Q: What does r²SCAN give for Gd3La13O24 (space group #1)?
A: The volume is 17.9 Å³ per atom.